compound	functional	remark	result
amorphous B17Cr10Fe73	r2SCAN	a learned potential made the glass	density 7.260 g/cm³; mean coordination 12.295; mean bond length 2.499 Å; formation energy 0.100 eV/atom
amorphous Sn0.49In0.35Ge0.16O1.825	r2SCAN+rVV10	a learned potential made the glass	density 6.46 g/cm³
amorphous N20Si29Zr51	r2SCAN	a learned potential made the glass	density 5.663 g/cm³; mean coordination 10.23; mean bond length 2.843 Å; formation energy -0.969 eV/atom
amorphous Co69Sc14Ta17	r2SCAN	a learned potential made the glass	density 9.583 g/cm³; mean coordination 12.375; mean bond length 2.677 Å; formation energy -0.011 eV/atom